Relaxed structures from a DFT study of these cases:
- an As dangling bond (backed by two Ga and one As) with O in place of the As near the interface of Al2O3 on As-terminated GaAs(001)
- an As dangling bond (backed by two Ga and one As) near the interface of Al2O3 on As-terminated GaAs(001)

They can include metastable forms and reference structures, such as a clean host or a free molecule. Learned potentials proposed many of the starting structures, and made any amorphous part.

A periodic cell (Al56As55Ga48H3O79, charge -1, net moment 1 μB), relaxed in r2SCAN:
241
Lattice="11.3358 0 0 0 11.3358 0 -0.0883 -0.3394 31.3893" pbc="T T T"
As 9.664 3.5 0.023
As 3.901 3.414 0.247
As 1.168 6.499 0.261
As 7.513 7.264 0.331
As 0.814 0.379 0.377
H 0.085 5.445 0.471
As 10.2 10.09 0.627
As 4.445 9.719 0.781
O 6.956 0.942 0.984
Ga 8.552 5.239 1.397
Ga 5.815 2.27 1.597
Ga 11.154 2.493 1.603
Ga 2.792 5.142 1.629
Ga 11.326 8.062 1.765
Ga 8.234 0.003 1.904
Ga 5.823 8.065 1.883
Ga 2.637 10.904 1.898
As 7.091 3.898 2.995
As 4.181 1.067 3.122
As 1.337 3.81 3.102
As 4.217 6.627 3.082
As 9.825 6.655 3.085
As 9.887 1.158 3.26
As 1.343 9.427 3.291
As 7.093 9.617 3.273
Ga 5.649 5.233 4.484
Ga 11.281 5.271 4.509
Ga 2.773 2.464 4.554
Ga 8.438 2.58 4.581
Ga 2.848 8.025 4.598
Ga 8.496 8.104 4.578
Ga 11.256 10.949 4.609
Ga 5.569 10.988 4.594
As 1.376 1.033 5.998
As 7.029 1.086 5.979
As 4.214 3.874 5.972
As 9.878 3.924 6.026
As 1.377 6.648 5.99
As 7.026 6.688 5.963
As 4.199 9.527 6.01
As 9.875 9.524 6.031
Ga 5.619 2.475 7.406
Ga 11.29 2.456 7.406
Ga 2.803 5.269 7.421
Ga 8.449 5.323 7.425
Ga -0.016 8.104 7.403
Ga 5.636 8.121 7.402
Ga 2.784 10.952 7.427
Ga 8.438 10.977 7.4
As 9.87 1.044 8.837
As 4.217 1.053 8.835
As 1.373 3.859 8.848
As 7.033 3.889 8.839
As 4.211 6.719 8.837
As 9.882 6.727 8.841
As 1.373 9.522 8.844
As 7.043 9.548 8.838
Ga 11.279 10.932 10.248
Ga 2.801 2.457 10.269
Ga 8.452 2.471 10.254
Ga 5.636 5.322 10.257
Ga 11.282 5.288 10.25
Ga 2.795 8.127 10.273
Ga 8.469 8.139 10.261
Ga 5.645 10.99 10.256
As 1.374 1.008 11.651
As 7.075 1.051 11.711
As 4.221 3.918 11.674
As 9.826 3.92 11.684
As 1.37 6.686 11.685
As 7.069 6.717 11.702
As 9.855 9.543 11.71
As 4.221 9.579 11.663
Ga 11.239 2.427 12.988
Ga 5.681 2.546 13.075
Ga 2.791 5.294 13.133
Ga 11.251 8.068 13.088
Ga 5.672 8.197 13.055
Ga 2.819 10.981 13.112
Ga 8.436 5.312 13.213
Ga 8.478 10.967 13.185
As 1.342 3.755 14.414
As 1.368 9.477 14.448
As 9.938 1.077 14.529
As 4.25 1.168 14.458
As 4.279 6.795 14.484
As 9.891 6.713 14.649
As 7.023 9.529 14.599
As 7.024 3.875 14.665
Ga 11.217 5.025 15.893
Ga 2.822 8.165 15.907
Ga 0.102 10.965 15.893
Ga 5.649 11.123 15.894
Ga 2.788 2.48 15.962
Ga 5.479 5.296 16.013
Ga 8.523 2.424 16.071
Ga 8.526 8.214 16.112
As 1.911 6.052 17.002
As 9.579 10.127 17.149
As 3.694 10.191 17.157
As 1.846 0.608 17.385
As 3.689 4.324 17.424
As 7.03 1.015 17.538
As 10.111 3.588 17.498
As 7.042 6.68 17.51
H 5.932 2.102 17.708
H 1.436 6.286 18.422
Al 8.7 5.212 18.606
Al 10.04 9.849 19.425
Al 4.242 10.269 19.509
O 9.741 6.117 19.708
Al 6.399 7.399 19.732
O 10.902 8.338 19.976
O 5.069 8.739 20.026
O 5.312 0.295 20.108
O 8.411 10.145 20.135
O 8.186 4.348 20.174
O 2.238 7.499 20.247
O 2.577 10.322 20.195
Al 7.27 0.136 20.306
O 2.73 1.992 20.294
Al 1.481 0.578 20.448
O 5.48 3.254 20.445
Al 1.192 9.083 20.411
O 0.067 10.663 20.424
O 5.131 6.264 20.466
O 8.255 1.613 20.575
Al 4.447 1.799 20.603
O 0.263 1.972 20.63
O 0.359 4.639 20.646
Al 3.945 7.561 20.721
Al 7.246 3.078 20.841
O 2.848 4.69 20.829
Al 1.553 5.919 20.808
O 7.75 7.755 20.801
Al 9.89 4.769 20.949
Al 9.597 7.429 20.935
Al 1.537 3.275 20.973
Al 4.599 4.706 21.161
Al 9.986 1.67 21.305
Al 7.874 9.246 21.88
O 9.696 3.279 22.085
O 7.211 10.934 22.139
O 9.742 6.069 22.195
O 9.609 8.914 22.165
O 1.066 9.065 22.187
O 1.777 0.634 22.318
O 4.415 1.7 22.374
Al 10.934 10.135 22.414
O 10.142 0.413 22.512
O 1.333 6.379 22.527
O 3.77 7.73 22.455
O 7.015 2.908 22.619
O 1.487 3.457 22.917
O 4.861 4.545 22.874
Al 2.078 7.925 23.041
O 4.156 10.255 22.959
Al 3.41 0.398 23.054
O 6.687 8.533 23.176
Al 4.946 8.819 23.284
Al 8.578 3.075 23.445
Al 5.461 2.597 23.485
Al 1.359 1.814 23.618
Al 1.317 5.077 23.735
Al 7.525 0.233 23.776
Al 9.544 5.957 23.927
O 11.218 10.355 24.21
O 8.647 1.561 24.256
O 6.033 0.942 24.418
O 8.499 4.528 24.381
O 2.764 1.143 24.529
O 8.753 7.417 24.472
Al 10.058 0.429 24.58
O -0.026 1.818 24.647
Al 4.613 5.066 24.611
O 2.775 5.626 24.604
O 8.665 10.428 24.589
O 11.109 5.405 24.674
O 2.073 8.51 24.688
Al 6.747 7.682 24.842
O 4.942 3.321 24.97
O 6.296 5.948 25.032
O 4.937 8.259 24.954
Al 9.12 8.901 25.375
Al 0.792 9.541 25.422
Al 3.499 9.026 25.832
Al 7.511 4.911 25.857
O 4.271 10.611 25.991
Al 5.634 0.379 26.067
Al 2.88 0.575 26.234
O 7.567 8.547 26.284
O 10.74 8.761 26.302
Al -0.014 2.011 26.444
Al 2.758 6.046 26.403
O 1.924 10.377 26.409
O 10.296 0.533 26.519
O 4.177 5.056 26.495
Al 10.835 5.17 26.53
O 8.989 5.666 26.61
O 1.729 1.917 26.819
Al 4.74 3.394 26.755
O 4.483 1.527 26.9
O 6.979 0.045 27.034
O 10.608 3.507 26.965
O 6.575 3.835 26.964
O 1.166 5.633 26.977
O 3.183 7.699 26.973
Al 7.69 8.473 28.022
Al 11.121 8.708 28.129
Al 10.322 0.343 28.296
O 3.735 3.19 28.427
Al 8.841 5.722 28.394
O 7.427 6.795 28.5
Al 1.772 2.417 28.565
O 10.568 5.577 28.624
O 9.403 8.656 28.615
O 11.215 1.807 28.683
O 1.06 7.655 28.692
O 0.192 10.371 28.66
Al 6.945 0.194 28.757
Al 6.839 3.612 28.75
Al 2.988 7.745 28.768
Al 4.451 1.453 28.871
O 8.503 4.083 28.876
Al 1.07 5.778 28.937
O 6.262 1.981 29.031
O 2.654 0.917 29.067
Al 10.55 3.569 29.062
O 1.065 3.931 29.145
O 2.942 5.927 29.084
O 5.166 -0.167 29.189
O 8.81 0.071 29.164
O 5.673 4.902 29.35
O 4.867 7.846 29.269
O 2.951 9.484 29.321
O 7.123 9.581 29.297
Al 1.744 10.775 29.558
Al 3.932 4.509 29.661
Al 6.106 6.603 29.74
Al 4.739 9.583 29.821
Al 8.822 9.773 29.983

A periodic cell (Al56As55Ga48H3O79), relaxed in r2SCAN:
241
Lattice="11.3358 0 0 0 11.3358 0 -0.0883 -0.3394 31.3893" pbc="T T T"
As 9.619 3.421 0.034
As 3.608 3.541 0.239
As 1.131 6.492 0.304
As 0.899 0.323 0.412
As 7.472 7.273 0.38
H 0.056 5.431 0.51
As 10.346 9.96 0.516
As 3.94 9.069 0.697
Ga 8.524 5.224 1.355
Ga 11.16 2.42 1.581
Ga 2.654 5.216 1.768
Ga 5.201 2.796 1.869
Ga 0 7.956 1.871
Ga 5.674 7.957 1.897
Ga 2.652 10.686 1.942
Ga 8.761 10.722 2.218
As 7.046 3.898 3.024
As 4.107 0.982 3.126
As 9.761 6.579 3.125
As 1.259 3.751 3.159
As 4.165 6.54 3.231
As 9.92 1.123 3.325
As 6.989 9.511 3.28
As 1.264 9.378 3.403
Ga 2.703 2.392 4.596
Ga 8.34 2.475 4.612
Ga 5.591 5.165 4.617
Ga 11.211 5.205 4.574
Ga 8.436 8.02 4.628
Ga 5.563 10.988 4.63
Ga 2.784 7.969 4.688
Ga 11.23 10.891 4.745
As 4.151 3.778 6.037
As 9.795 3.845 6.044
As 1.314 6.579 6.049
As 6.978 6.636 6.036
As 4.172 9.5 6.025
As 1.347 0.985 6.082
As 6.985 1.027 6.053
As 9.801 9.453 6.088
Ga 5.566 2.417 7.482
Ga 11.231 2.412 7.456
Ga 2.75 5.208 7.475
Ga 8.407 5.258 7.479
Ga 11.267 8.043 7.458
Ga 5.585 8.091 7.452
Ga 2.768 10.898 7.487
Ga 8.396 10.91 7.473
As 4.18 0.995 8.9
As 9.828 0.992 8.88
As 1.321 3.807 8.892
As 6.987 3.838 8.885
As 4.164 6.673 8.865
As 9.837 6.667 8.885
As 1.335 9.469 8.872
As 6.993 9.498 8.894
Ga 2.758 2.412 10.315
Ga 8.415 2.426 10.299
Ga 11.244 5.244 10.298
Ga 5.597 5.286 10.293
Ga 2.756 8.08 10.309
Ga 8.43 8.087 10.306
Ga 5.61 10.942 10.32
Ga 11.25 10.885 10.285
As 1.339 0.962 11.685
As 7.043 1.011 11.749
As 4.183 3.882 11.699
As 9.788 3.879 11.717
As 1.337 6.644 11.715
As 7.029 6.673 11.737
As 4.179 9.53 11.699
As 9.823 9.5 11.736
Ga 11.21 2.394 13.014
Ga 5.651 2.517 13.102
Ga 11.224 8.031 13.116
Ga 5.638 8.159 13.089
Ga 2.789 10.941 13.148
Ga 2.763 5.259 13.163
Ga 8.406 5.276 13.246
Ga 8.454 10.932 13.214
As 1.318 3.721 14.432
As 9.914 1.046 14.546
As 4.223 1.137 14.475
As 4.248 6.76 14.511
As 1.341 9.437 14.473
As 6.999 9.496 14.613
As 6.995 3.842 14.688
As 9.868 6.678 14.666
Ga 11.199 4.994 15.909
Ga 2.799 8.135 15.938
Ga 0.078 10.935 15.905
Ga 5.63 11.094 15.903
Ga 2.767 2.452 15.978
Ga 5.457 5.269 16.035
Ga 8.506 2.398 16.086
Ga 8.508 8.187 16.12
As 1.891 6.019 17.025
As 9.545 10.112 17.143
As 3.678 10.168 17.163
As 1.824 0.581 17.39
As 3.67 4.291 17.439
As 7.015 0.991 17.54
As 10.092 3.564 17.511
As 7.025 6.671 17.502
H 5.918 2.079 17.712
H 1.405 6.24 18.446
Al 8.701 5.227 18.587
Al 10.056 9.867 19.411
Al 4.26 10.292 19.505
O 9.753 6.143 19.669
Al 6.416 7.425 19.72
O 10.928 8.357 19.952
O 5.098 8.77 20.018
O 5.32 0.324 20.092
O 8.432 10.173 20.122
O 2.743 2.02 20.248
O 8.199 4.381 20.16
O 2.266 7.534 20.219
O 2.596 10.348 20.182
Al 7.285 0.162 20.281
Al 1.497 0.603 20.406
O 5.498 3.287 20.413
O 5.147 6.294 20.445
Al 1.215 9.108 20.389
O 0.081 10.685 20.403
O 8.269 1.642 20.552
Al 4.459 1.835 20.565
O 0.279 1.997 20.6
O 0.377 4.668 20.608
Al 3.968 7.593 20.706
Al 7.261 3.107 20.815
O 2.865 4.719 20.791
Al 1.572 5.951 20.761
O 7.771 7.782 20.78
Al 1.555 3.304 20.924
Al 9.91 4.794 20.913
Al 9.617 7.454 20.902
Al 4.613 4.736 21.128
Al 10.002 1.7 21.278
Al 7.899 9.278 21.854
O 9.72 3.31 22.06
O 9.633 8.939 22.139
O 7.23 10.962 22.115
O 9.767 6.096 22.158
O 1.089 9.092 22.166
O 1.801 0.658 22.278
O 4.42 1.755 22.337
O 3.795 7.762 22.44
Al 10.957 10.162 22.382
O 10.167 0.444 22.49
O 1.359 6.41 22.486
O 7.036 2.963 22.591
O 4.871 4.587 22.845
O 1.513 3.486 22.87
O 4.183 10.292 22.936
Al 3.438 0.436 23.012
Al 2.1 7.952 23.015
O 6.713 8.564 23.16
Al 4.97 8.855 23.266
Al 5.476 2.653 23.443
Al 8.597 3.114 23.416
Al 1.38 1.844 23.559
Al 7.543 0.272 23.746
Al 1.351 5.102 23.679
Al 9.575 5.989 23.884
O 8.669 1.598 24.226
O 11.234 10.378 24.185
O 6.039 0.995 24.345
O 8.536 4.564 24.368
Al 10.079 0.46 24.53
O 2.782 1.189 24.487
O 8.798 7.443 24.456
O 0.001 1.851 24.599
Al 4.639 5.118 24.58
O 11.142 5.417 24.626
O 2.789 5.659 24.575
O 8.691 10.462 24.555
O 2.097 8.532 24.666
Al 6.772 7.724 24.82
O 5.005 3.387 24.945
O 4.961 8.297 24.94
O 6.33 5.991 25.02
Al 9.162 8.94 25.338
Al 0.82 9.571 25.391
Al 7.549 4.957 25.839
Al 3.521 9.068 25.818
O 4.304 10.661 25.948
Al 5.659 0.442 25.993
Al 2.906 0.609 26.176
O 7.61 8.575 26.262
O 10.775 8.801 26.292
Al 0.029 2.045 26.378
Al 2.762 6.101 26.366
O 1.958 10.411 26.371
O 10.351 0.575 26.503
O 4.181 5.106 26.475
Al 10.871 5.171 26.451
O 9.053 5.681 26.614
Al 4.777 3.461 26.722
O 4.506 1.597 26.824
O 1.754 1.931 26.814
O 7.085 0.189 26.873
O 10.671 3.527 26.953
O 6.602 3.906 26.966
O 1.165 5.687 26.963
O 3.185 7.739 26.96
Al 7.749 8.451 27.988
Al 11.171 8.746 28.113
Al 10.387 0.384 28.273
O 3.813 3.224 28.425
Al 8.899 5.711 28.397
O 7.497 6.791 28.516
Al 7.012 0.258 28.588
Al 1.773 2.424 28.561
O 9.45 8.683 28.61
Al 4.501 1.47 28.736
O -0.078 1.838 28.731
Al 6.866 3.646 28.74
O 10.601 5.565 28.722
O 1.089 7.689 28.718
O 0.247 10.407 28.66
Al 3.045 7.79 28.775
O 5.237 -0.142 28.873
O 8.541 4.075 28.876
Al 1.098 5.81 28.904
O 6.304 2.007 29.012
O 8.849 0.106 29.114
O 2.716 0.968 29.077
Al 10.593 3.598 29.087
O 1.121 3.96 29.148
O 2.961 5.971 29.084
O 4.953 7.872 29.161
O 3.056 9.551 29.216
O 7.156 9.616 29.197
O 5.702 4.921 29.392
Al 1.834 10.794 29.529
Al 3.947 4.565 29.631
Al 4.899 9.644 29.625
Al 6.141 6.637 29.728
Al 8.829 9.816 29.923
O 5.005 9.92 31.309

A periodic cell (Al56As55Ga48H3O79), relaxed in r2SCAN:
241
Lattice="11.3358 0 0 0 11.3358 0 -0.0883 -0.3394 31.3893" pbc="T T T"
As 9.654 3.48 0.025
As 3.681 3.438 0.245
As 1.156 6.484 0.261
As 7.537 7.316 0.321
As 0.872 0.395 0.391
H 0.086 5.422 0.48
As 10.339 10.006 0.551
As 4.875 10.368 0.743
O 5.997 0.467 0.898
Ga 8.52 5.227 1.395
Ga 5.398 2.193 1.604
Ga 11.206 2.532 1.584
Ga 2.781 5.219 1.667
Ga 0.044 7.991 1.818
Ga 5.866 8.289 1.805
Ga 2.726 10.968 1.904
Ga 8.739 10.885 2.202
As 7.008 3.778 2.871
As 4.269 6.751 3
As 1.336 3.861 3.138
As 9.804 6.639 3.102
As 4.054 1.103 3.333
As 9.998 1.213 3.311
As 1.421 9.43 3.251
As 7.112 9.611 3.399
Ga 5.656 5.241 4.385
Ga 11.265 5.284 4.549
Ga 8.386 2.574 4.554
Ga 2.882 8.032 4.604
Ga 0.019 10.941 4.642
Ga 2.692 2.55 4.687
Ga 8.532 8.055 4.663
Ga 5.576 11.051 4.684
As 7.051 1.115 6.026
As 4.228 3.948 5.974
As 9.845 3.912 6.013
As 7.009 6.65 5.963
As 1.39 6.668 5.991
As 4.213 9.53 6.033
As 9.918 9.534 6.04
As 1.37 1.046 6.083
Ga 5.619 2.525 7.421
Ga 11.249 2.465 7.445
Ga 2.808 5.304 7.447
Ga 8.447 5.314 7.441
Ga 0.011 8.114 7.428
Ga 5.641 8.11 7.418
Ga 8.467 10.979 7.425
Ga 2.809 10.958 7.474
As 4.235 1.079 8.845
As 1.371 3.872 8.845
As 9.89 6.73 8.836
As 7.056 9.545 8.835
As 9.861 1.049 8.876
As 7.035 3.903 8.867
As 4.214 6.736 8.864
As 1.387 9.531 8.869
Ga 2.799 2.471 10.277
Ga 8.445 2.479 10.287
Ga 5.638 5.336 10.283
Ga 11.286 5.297 10.26
Ga 2.803 8.14 10.305
Ga 8.48 8.139 10.269
Ga 11.288 10.939 10.274
Ga 5.661 11 10.261
As 1.381 1.02 11.66
As 7.075 1.053 11.728
As 4.22 3.926 11.682
As 9.831 3.932 11.693
As 1.373 6.691 11.694
As 7.076 6.728 11.712
As 9.859 9.546 11.717
As 4.232 9.597 11.67
Ga 11.243 2.437 12.997
Ga 5.677 2.552 13.087
Ga 2.793 5.3 13.145
Ga 11.254 8.072 13.098
Ga 5.678 8.209 13.064
Ga 2.826 10.993 13.124
Ga 8.441 5.32 13.225
Ga 8.483 10.969 13.197
As 1.347 3.76 14.421
As 1.373 9.484 14.446
As 9.943 1.081 14.53
As 4.251 1.178 14.47
As 4.282 6.803 14.484
As 7.028 9.534 14.606
As 7.026 3.88 14.667
As 9.895 6.719 14.655
Ga 11.22 5.03 15.896
Ga 2.824 8.171 15.908
Ga 0.106 10.967 15.894
Ga 5.652 11.127 15.899
Ga 2.789 2.486 15.974
Ga 5.481 5.304 16.013
Ga 8.526 2.426 16.072
Ga 8.53 8.218 16.118
As 1.913 6.059 17.001
As 9.579 10.135 17.145
As 3.696 10.193 17.152
As 1.845 0.609 17.387
As 3.692 4.334 17.425
As 7.032 1.021 17.537
As 10.117 3.588 17.495
As 7.043 6.684 17.504
H 5.934 2.107 17.707
H 1.437 6.297 18.42
Al 8.7 5.212 18.594
Al 10.041 9.845 19.418
Al 4.242 10.265 19.503
O 9.739 6.117 19.696
Al 6.398 7.398 19.726
O 10.904 8.334 19.969
O 5.07 8.738 20.023
O 5.31 0.293 20.098
O 8.412 10.14 20.126
O 8.187 4.343 20.159
O 2.239 7.499 20.241
O 2.577 10.319 20.187
Al 7.27 0.132 20.29
O 2.727 1.991 20.275
Al 1.479 0.576 20.427
O 5.478 3.252 20.428
Al 1.194 9.079 20.405
O 0.064 10.659 20.421
O 5.13 6.262 20.457
O 8.256 1.608 20.567
Al 4.443 1.798 20.584
O 0.26 1.968 20.617
O 0.357 4.637 20.631
Al 3.946 7.559 20.716
Al 7.245 3.074 20.821
O 2.844 4.688 20.815
Al 1.55 5.918 20.793
O 7.749 7.751 20.795
Al 9.889 4.765 20.933
Al 9.597 7.426 20.925
Al 1.535 3.273 20.951
Al 4.595 4.703 21.14
Al 9.985 1.666 21.295
Al 7.875 9.245 21.866
O 9.696 3.276 22.075
O 7.207 10.929 22.124
O 9.74 6.063 22.182
O 9.609 8.91 22.158
O 1.069 9.063 22.183
O 1.774 0.627 22.3
O 4.404 1.704 22.356
Al 10.936 10.13 22.401
O 10.147 0.411 22.509
O 1.329 6.377 22.515
O 3.771 7.724 22.451
O 7.012 2.913 22.6
O 1.483 3.452 22.901
O 4.853 4.54 22.857
Al 3.408 0.398 23.036
Al 2.078 7.919 23.034
O 4.146 10.25 22.969
O 6.687 8.531 23.172
Al 4.946 8.815 23.278
Al 8.572 3.073 23.427
Al 5.452 2.612 23.456
Al 1.35 1.808 23.591
Al 1.314 5.07 23.713
Al 7.517 0.234 23.756
Al 9.541 5.948 23.91
O 8.641 1.559 24.243
O 11.208 10.339 24.207
O 6.019 0.946 24.381
O 8.496 4.521 24.376
O 2.752 1.141 24.513
O 8.756 7.407 24.468
Al 10.05 0.421 24.552
O -0.03 1.809 24.631
Al 4.61 5.072 24.591
O 2.768 5.624 24.591
O 8.659 10.426 24.572
O 11.105 5.386 24.661
O 2.069 8.492 24.691
Al 6.75 7.678 24.828
O 4.96 3.334 24.956
O 6.293 5.945 25.025
O 4.936 8.251 24.95
Al 9.124 8.902 25.353
Al 0.788 9.531 25.417
Al 7.504 4.903 25.846
Al 3.5 9.018 25.824
Al 5.629 0.381 26.022
O 4.266 10.609 25.978
Al 2.87 0.564 26.207
O 7.575 8.54 26.276
O 10.735 8.758 26.308
Al -0.014 1.998 26.416
Al 2.748 6.054 26.382
O 1.92 10.364 26.411
O 10.3 0.526 26.523
O 4.162 5.059 26.488
Al 10.83 5.147 26.502
O 8.99 5.643 26.611
Al 4.738 3.403 26.732
O 1.719 1.894 26.826
O 4.479 1.534 26.856
O 7.01 0.083 26.957
O 10.617 3.488 26.974
O 6.563 3.845 26.975
O 1.153 5.636 26.967
O 3.186 7.699 26.987
Al 7.703 8.435 28.005
Al 11.119 8.698 28.126
Al 10.326 0.331 28.296
O 3.763 3.174 28.42
Al 8.836 5.69 28.39
O 7.417 6.765 28.495
Al 1.747 2.385 28.572
O 10.56 5.551 28.645
O 9.403 8.633 28.634
Al 6.951 0.183 28.674
O 11.213 1.787 28.721
O 1.054 7.642 28.699
O 0.193 10.356 28.681
Al 4.457 1.427 28.778
Al 6.824 3.596 28.752
Al 2.978 7.728 28.782
O 8.491 4.057 28.885
Al 1.062 5.76 28.906
O 5.161 -0.203 29.011
O 6.26 1.954 29.028
O 2.669 0.902 29.063
Al 10.551 3.556 29.053
O 1.068 3.918 29.135
O 2.929 5.913 29.093
O 8.801 0.042 29.158
O 4.848 7.824 29.333
O 7.103 9.561 29.255
O 5.667 4.88 29.407
O 2.955 9.452 29.392
Al 1.758 10.764 29.56
Al 3.912 4.491 29.651
Al 6.109 6.591 29.754
Al 4.773 9.593 29.758
Al 8.789 9.745 29.979

A periodic cell (Al56As55Ga48H3O79), relaxed in r2SCAN:
241
Lattice="11.3358 0 0 0 11.3358 0 -0.0883 -0.3394 31.3893" pbc="T T T"
As 9.634 3.478 0.013
As 3.732 3.399 0.251
As 1.124 6.479 0.252
As 0.837 0.385 0.395
As 7.522 7.292 0.358
H 0.04 5.431 0.46
As 10.188 10.046 0.608
As 5.01 10.333 0.791
O 6.326 0.342 1.107
Ga 8.529 5.228 1.394
Ga 11.113 2.481 1.609
Ga 5.486 2.287 1.698
Ga 2.728 5.171 1.659
Ga 11.33 8.032 1.782
Ga 5.838 8.195 1.867
Ga 2.753 10.996 1.887
Ga 8.183 11.057 1.976
As 7.037 3.837 2.935
As 4.194 6.706 3.012
As 1.283 3.809 3.125
As 9.809 6.636 3.1
As 9.783 1.125 3.204
As 1.405 9.445 3.214
As 4.091 1.097 3.324
As 7.059 9.527 3.459
Ga 5.611 5.252 4.422
Ga 11.248 5.265 4.542
Ga 11.243 10.937 4.546
Ga 8.384 2.557 4.578
Ga 2.822 8.029 4.598
Ga 2.674 2.53 4.668
Ga 8.529 8.026 4.674
Ga 5.548 10.994 4.709
As 1.303 1.018 6.016
As 7.018 1.096 6.027
As 4.194 3.927 5.979
As 9.83 3.904 6.021
As 6.988 6.643 5.978
As 1.358 6.651 5.993
As 4.154 9.51 6.047
As 9.898 9.524 6.031
Ga 11.237 2.449 7.43
Ga 5.587 2.501 7.424
Ga 2.781 5.292 7.448
Ga 8.416 5.293 7.448
Ga -0.019 8.103 7.425
Ga 5.61 8.103 7.423
Ga 8.444 10.967 7.417
Ga 2.738 10.949 7.451
As 4.185 1.06 8.831
As 1.346 3.857 8.842
As 9.859 6.718 8.834
As 7.031 9.539 8.832
As 9.844 1.037 8.867
As 7.005 3.882 8.869
As 4.189 6.722 8.866
As 1.352 9.517 8.871
Ga 5.627 10.991 10.249
Ga 2.774 2.459 10.277
Ga 8.425 2.463 10.283
Ga 5.615 5.322 10.283
Ga 11.26 5.286 10.255
Ga 2.78 8.131 10.302
Ga 8.453 8.13 10.268
Ga 11.26 10.928 10.275
As 1.358 1.009 11.66
As 7.048 1.041 11.72
As 4.197 3.913 11.681
As 9.809 3.92 11.69
As 1.35 6.68 11.69
As 7.054 6.716 11.712
As 9.833 9.535 11.718
As 4.211 9.586 11.669
Ga 11.223 2.429 12.996
Ga 5.66 2.543 13.085
Ga 2.774 5.291 13.143
Ga 11.235 8.063 13.096
Ga 5.659 8.201 13.064
Ga 2.808 10.985 13.123
Ga 8.422 5.31 13.223
Ga 8.458 10.961 13.194
As 1.33 3.752 14.419
As 1.357 9.475 14.446
As 9.923 1.073 14.528
As 4.235 1.169 14.469
As 4.265 6.794 14.484
As 7.011 9.525 14.607
As 7.01 3.871 14.667
As 9.88 6.71 14.652
Ga 11.207 5.023 15.895
Ga 2.81 8.164 15.909
Ga 0.091 10.961 15.892
Ga 5.638 11.121 15.899
Ga 2.775 2.481 15.973
Ga 5.468 5.297 16.015
Ga 8.513 2.421 16.072
Ga 8.519 8.211 16.116
As 1.898 6.054 17.003
As 9.57 10.126 17.147
As 3.684 10.188 17.154
As 1.832 0.603 17.387
As 3.678 4.328 17.426
As 7.023 1.013 17.538
As 10.107 3.58 17.495
As 7.04 6.677 17.504
H 5.926 2.1 17.711
H 1.419 6.293 18.421
Al 8.704 5.214 18.597
Al 10.05 9.847 19.419
Al 4.25 10.269 19.502
O 9.748 6.12 19.694
Al 6.409 7.402 19.726
O 10.916 8.337 19.969
O 5.081 8.743 20.021
O 5.317 0.296 20.1
O 8.423 10.146 20.129
O 8.196 4.35 20.165
O 2.251 7.503 20.24
O 2.587 10.324 20.189
Al 7.278 0.136 20.292
O 2.737 1.995 20.273
Al 1.49 0.58 20.426
O 5.489 3.257 20.429
Al 1.205 9.083 20.406
O 0.074 10.663 20.422
O 5.142 6.267 20.459
O 8.265 1.613 20.566
Al 4.453 1.803 20.583
O 0.271 1.973 20.618
O 0.369 4.642 20.63
Al 3.957 7.564 20.715
Al 7.255 3.079 20.824
O 2.857 4.693 20.815
Al 1.562 5.923 20.793
O 7.761 7.756 20.794
Al 1.547 3.279 20.95
Al 9.901 4.769 20.933
Al 9.608 7.43 20.924
Al 4.607 4.708 21.143
Al 9.995 1.671 21.294
Al 7.888 9.25 21.866
O 9.709 3.28 22.075
O 7.219 10.934 22.127
O 9.757 6.068 22.183
O 9.622 8.915 22.158
O 1.082 9.066 22.184
O 1.788 0.634 22.299
O 4.415 1.712 22.356
Al 10.949 10.135 22.4
O 10.157 0.416 22.509
O 1.346 6.381 22.516
O 3.784 7.73 22.451
O 7.025 2.922 22.603
O 1.502 3.46 22.901
O 4.865 4.545 22.86
Al 3.422 0.403 23.035
Al 2.092 7.925 23.035
O 4.16 10.256 22.97
O 6.701 8.536 23.172
Al 4.959 8.821 23.279
Al 8.586 3.079 23.428
Al 5.463 2.622 23.457
Al 1.368 1.816 23.588
Al 1.335 5.077 23.717
Al 7.532 0.24 23.759
Al 9.562 5.955 23.912
O 8.655 1.565 24.244
O 11.229 10.35 24.204
O 6.033 0.956 24.377
O 8.517 4.528 24.377
Al 10.068 0.429 24.549
O 2.766 1.146 24.514
O 8.774 7.413 24.467
O -0.015 1.822 24.623
Al 4.626 5.08 24.595
O 2.787 5.634 24.597
O 8.677 10.432 24.573
O 11.128 5.398 24.666
O 2.087 8.494 24.694
Al 6.765 7.683 24.827
O 4.969 3.341 24.959
O 6.311 5.951 25.024
O 4.95 8.256 24.951
Al 9.141 8.907 25.355
Al 0.807 9.538 25.414
Al 7.526 4.913 25.846
Al 3.516 9.027 25.828
Al 5.641 0.394 26.017
O 4.284 10.618 25.978
Al 2.886 0.571 26.208
O 7.588 8.542 26.274
O 10.757 8.764 26.304
Al 0.006 2.012 26.406
Al 2.771 6.071 26.389
O 1.942 10.367 26.41
O 10.326 0.537 26.516
O 4.182 5.071 26.494
Al 10.857 5.164 26.509
O 9.011 5.656 26.61
Al 4.754 3.413 26.737
O 1.736 1.902 26.825
O 7.025 0.092 26.943
O 4.494 1.543 26.861
O 10.644 3.501 26.973
O 6.582 3.855 26.972
O 1.18 5.652 26.979
O 3.214 7.715 27.003
Al 7.72 8.436 28.002
Al 11.147 8.706 28.124
Al 10.358 0.34 28.287
O 3.78 3.183 28.426
Al 8.862 5.701 28.388
O 7.444 6.771 28.513
Al 1.758 2.387 28.574
O 10.585 5.563 28.642
O 9.423 8.641 28.613
Al 6.978 0.205 28.657
O 11.233 1.798 28.723
Al 6.85 3.606 28.748
O 1.087 7.661 28.709
O 0.223 10.364 28.677
Al 4.473 1.438 28.786
Al 3.015 7.745 28.804
O 8.518 4.065 28.872
Al 1.087 5.774 28.925
O 5.194 -0.184 29.03
O 6.285 1.966 29.021
O 8.822 0.058 29.129
O 2.684 0.904 29.066
Al 10.57 3.564 29.052
O 1.091 3.924 29.143
O 2.958 5.926 29.118
O 7.124 9.569 29.25
O 4.888 7.834 29.341
O 5.69 4.882 29.408
O 3.006 9.463 29.453
Al 1.781 10.764 29.582
Al 3.937 4.495 29.661
Al 6.134 6.589 29.767
Al 4.852 9.602 29.778
Al 8.824 9.765 29.95
